Computed values

Compound & Symmetry & System & Theory & Calculated band gap [eV] & experiment \\
\hline
Mn₂CoRhZn₄ & P4/mmm, tetragonal & 2:2 superlattice & HSE & 0.00 & - \\
cubic Y$_3$HfO & Pm$\bar{3}$m, #221 & - & GGA-PBEsol & 0.00 & - \\
CoRhIn4 & Pmmm & 2 + 2 superlattice & r²SCAN & 0.00 & - \\
tetragonal FeCo$_2$Ir$_2$ZnGa$_2$ & P4mm, #99 & 1 + 1 superlattice & r²SCAN & 0.00 & - \\
KAgBr2 & Pmmm & 3 + 3 superlattice & TPSS & 1.77 & - \\
CsCl-type CoFe & - & - & PBEsol+DMFT & 0.00 & CoFe (phase not stated): band gap 0 eV (metallic, no gap) \\
monoclinic Nb$_2$Mo$_5$W$_5$ & P2/c, #13 & 2 + 2 superlattice & HSE & 0.00 & - \\
OsRuAl4 & P21/c & 2 + 2 superlattice & HSE12 & 0.00 & - \\
orthorhombic TaTeS$_3$ & Ama2, #40 & - & HSE & 0.00 & - \\
rhombohedral ZrTl$_3$Cd$_3$ & R$\bar{3}$m, #166 & 1 + 1 superlattice & WC & 0.00 & - \\
rhombohedral CsTbS$_2$ & R$\bar{3}$m, #166 & - & PBEsol+D3 & 0.28 & - \\
Cr4CoRh & Pmma & 2 + 2 superlattice & LDA+SOC & 0.00 & - \\